Calculated properties

When an In atom (neighbours O at 2.12, 2.17, 2.18, 2.18, 2.24 and 2.24 Å; nearest metal Zn at 2.88 Å; 3.36 Å from the defect) at interstitial H (charge 0; as H on metal; nearest metals Zn at 1.7 Å, In at 2.5 Å, Zn at 3.1 Å, In at 3.1 Å and In at 3.3 Å) in a-In–Ga–Zn–O with cation ratio In:Ga:Zn = 5:1:6 is calculated with HSE06 on r2SCAN geometries (remark: a learned potential made the glass; the structure isn't a minimum in HSE06; this form is never the stable one in HSE06), the s contribution to the local spin moment in the PAW sphere is -0.002 electrons, the p-orbital spin population in the atom's PAW sphere is -0.002 electrons and the d spin density integrated over the atom's PAW sphere is 0.000 electrons.
When an H atom (neighbours Ga at 1.63 Å (which has 3 O), In at 2.06 Å (5 O); nearest O at 2.64 and 2.65 Å) at an O vacancy holding one H (charge 0; as H on metal; the missing O was bonded to 2 In and 1 Ga; nearest metals Ga at 1.8 Å, In at 2.2 Å, In at 2.3 Å, Ga at 3.0 Å and Ga at 3.4 Å) in amorphous In-Ga-O with In:Ga = 1:2 is calculated with HSE06 on r2SCAN geometries (remark: a learned potential made the glass; this form is never the stable one in HSE06), the s contribution to the local spin moment in the PAW sphere is 0.013 electrons.
We ran LAK on r2SCAN geometries on an O atom (neighbours Ga at 1.87 Å (which has 4 O), Ga at 1.88 Å (3 O), In at 2.12 Å (5 O); 3.14 Å from the defect) at an O vacancy holding one H (charge 0; as H on metal; the missing O was bonded to 1 Ga and 2 Zn; nearest metals Ga at 1.8 Å, Zn at 1.9 Å, Zn at 2.1 Å, Zn at 2.8 Å and Zn at 3.8 Å) in low-density amorphous InGaZnO4 (5.24 g/cm³) (remark: a learned potential made the glass; it may ionize in a larger cell; this form is never the stable one in HSE06) and found that its s contribution to the local spin moment in the PAW sphere is 0.005 electrons and its p-orbital spin population in the atom's PAW sphere is 0.025 electrons.
We ran r2SCAN on a Ga atom (neighbours O at 1.87, 1.88, 1.91 and 1.93 Å; nearest metal In at 2.76 Å; 2.37 Å from the defect) at an O vacancy (charge +1; the missing O was bonded to 1 In, 2 Ga and 1 Zn; nearest metals In at 2.1 Å, Ga at 2.4 Å, Zn at 2.6 Å, Ga at 2.8 Å and Zn at 3.2 Å) in a-In–Ga–Zn–O with cation ratio In:Ga:Zn = 1:4:1 (remark: a learned potential made the glass; this form is never the stable one in HSE06) and found that its s contribution to the local spin moment in the PAW sphere is 0.018 electrons, its p-orbital spin population in the atom's PAW sphere is 0.022 electrons and its d spin density integrated over the atom's PAW sphere is 0.013 electrons.